Task: estimate the r²SCAN result for MgTiF6 in R-3.
Answer: polycrystalline shear modulus in the Voigt-Reuss-Hill approximation 31.15 GPa, isotropic Young's modulus in the Voigt–Reuss–Hill (VRH) scheme 57.57 GPa, elastic tensor component C11 53.08 GPa, elastic tensor component C12 -28.59 GPa and elastic tensor component C13 13.87 GPa